Simulation summary

With DFT (r2SCAN), we obtain for ZrSn in Pnma a density of states at the Fermi level with spin-orbit coupling of 0.20 per eV per atom.